Computed values

According to GGA-PBEsol, Na2Sn5Bi (space group I4/mmm) (remark: doubtful: the cell and its end members may not have kept one structure) has an alloy formation enthalpy from the Pm-3m parent compounds NaSn3 and NaBi3 of -2.502 meV per atom.